Within r2SCAN+rVV10, the Sc-In-Sn compound ScInSn (Cmcm, No. 63) is found to have a mean atomic volume of 22.9 Å3/atom.

A (010) slab of Ca6AlCr3Si6O24 (C2/c, No. 15) was studied in r2SCAN+U (remark: may be polar), where its E_surf equals 1.76 J m-2.

the Mg-Zr-Ir compound Mg3ZrIr4 (P4/mmm, No. 123) was studied in r²SCAN, where its TDDFT reflectance at 58.4 nm equals 13.3 %, its TDDFT reflectance at 30.4 nm equals 1.31 %, its 1/α at 58.4 nm (TDDFT) equals 8.1 nm and its 1/α at 30.4 nm (TDDFT) equals 14.3 nm.

the calcium tin oxide Ca6SnO8 (Fm-3m, No. 225) was studied in full matrix elements in PBEsol, on HSE06's bands, where its μ_n computed using full matrix elements equals 120 cm² V⁻¹ s⁻¹.

ThOs2SiC (Cmcm, No. 63) was studied in r²SCAN, where its bulk modulus K equals 228 GPa.

the calcium copper magnesium oxide CaCuMg30O32 (P4/mmm, No. 123) was studied in r2SCAN+U, where its formation energy equals -2.96 eV per atom.

Within r2SCAN+U+rVV10, Ba4CaCu2O6(CO3) (Amm2, No. 38) is found to have a magnetic moment of 0.00 μB per atom.

A (102) slab of zinc tantalum oxide ZnTaO3 (P-1, No. 2) was studied in r²SCAN, where its E_vac − E_VBM equals 5.89 eV.

The (12-38) surface of Ti3Ru4Si (R-3m) was studied in r²SCAN, where its work function φ equals 3.86 eV.

the yttrium palladium germanide Y2PdGe (P21/m, No. 11) was studied in r²SCAN, where its magnetic moment equals 0.00 μB per atom.

LiYMgWO6 (P21) was studied in HSE06, where its computed band gap E_g equals 5.15 eV.

AgAlSeS (I212121, No. 24) was studied in BSE on r2SCAN, where its sulfur K-edge XANES linear dichroic signal equals 0.09 Mb and its Bethe-Salpeter exciton binding energy E_b of the first S 1s absorption peak equals -1.0 eV.